* Sr₂Cr₃As₂O₂ (I4̄m2), -3% biaxial strain in the (001) plane: LDA magnetization M 0.39 μ_B/atom
* Nb₃Se₂Te₄ (P3m1), at 1 GPa: LDA V/N 23.4 Å3/atom
* RbNaZnS₂ (C2/c), on the lattice of CsNaZnS2: DSH computed direct gap Eg,dir 4.318 eV
* Bi3S3O2 (I4/mmm): MACE-MPA-0+D3(BJ) (machine-learned potential) lowest zone-center optical phonon frequency (negative if imaginary) 14.15 cm^-1
* BaCl2 (P-62m): PBEsol Γ-point frequency of the computational cell's topmost phonon branch 220.1 cm^-1
* CsAgC₂ (P4/mmm): PBEsol electron effective mass 0.46 m₀
* Mg₃ZnO₄ (Pmm2), +3% biaxial strain in the (001) plane: PBEsol V/N 11.4 Å3/atom
* CsLi₂BiBr₆ (R3̄): SCAN0 computed direct gap Eg,dir 5.146 eV
* V₆C₃N (R3): HSE06 (remark: doubtful: it includes the strain energy of another functional's geometry) formation enthalpy -0.76 eV atom⁻¹
* YAgAuIn (I4̄m2): HISS computed energy gap 0.00 eV
* In₄Sb₃Bi (P4̄3m), +1.5% biaxial strain in the (001) plane: PBEsol E_strain 2.296 meV per atom, ⟨σ∥⟩ (tension positive) 0.734 GPa
* Cs₃NaSe (Pm3̄m): r2SCAN V/N 71.0 Å3/atom
* Ba2IrO4 (I4/mmm), +2.4% shear strain between [100] and [001]: PBEsol lowest zone-center optical phonon frequency (negative if imaginary) 94.65 cm^-1
* BeHgMgSe₃ (Imm2): HSE06 V/N 23.9 Å3/atom
* ScInAl₂N₄ (C2/m): PBEsol electron effective mass 0.57 m₀
* CeIrPt (Imma): PBEsol V/N 18.1 Å3/atom